Crystal & Symmetry & Method & Result \\
\hline
monoclinic Ti20Ge9Sb3 & #6 & r²SCAN & ⟨q_Bader⟩(Ti) 1.08 e; ⟨q_Bader⟩(Ge) -1.83 e; ⟨q_Bader⟩(Sb) -1.72 e \\
tetragonal LiCeSbO & #129 & r²SCAN & ⟨q_Bader⟩(Li) 0.85 e; ⟨q_Bader⟩(Ce) 2.01 e; ⟨q_Bader⟩(Sb) -1.57 e; ⟨q_Bader⟩(O) -1.30 e \\
orthorhombic Y2Pd3In5 & #36 & r²SCAN & ⟨q_Bader⟩(Y) 1.67 e; ⟨q_Bader⟩(Pd) -1.18 e; ⟨q_Bader⟩(In) 0.04 e \\
triclinic Lu4Hf3O12 & #2 & r²SCAN & ⟨q_Bader⟩(Lu) 2.21 e; ⟨q_Bader⟩(Hf) 2.71 e; ⟨q_Bader⟩(O) -1.41 e \\